Computed values

a-Si3N4 (4.3 NH2/nm², 4.3 NH/nm²) vs. a-SiO2 (4.1 OH/nm²), initial uptake of tetrakis(ethylmethylamido)hafnium with no inhibitor, precursor at 10 Pa by transition-state theory on HSE06-D3(BJ)//r2SCAN+rVV10 (no better than guessing on published processes) (remark: r2SCAN+rVV10 missed its lab check on sticking probabilities; first steps on ideal surfaces, not a film's selectivity; one patch of a glass that a learned potential made; the slab has a lower form; this approach missed its lab check on selectivity; uptake on SiO2 may be too high) -> log10 of the Si3N4/SiO2 uptake rate ratio at 150 °C 0.0, log10 of the Si3N4/SiO2 uptake rate ratio at 250 °C -0.6, log10 of the Si3N4/SiO2 uptake rate ratio at 350 °C -1.8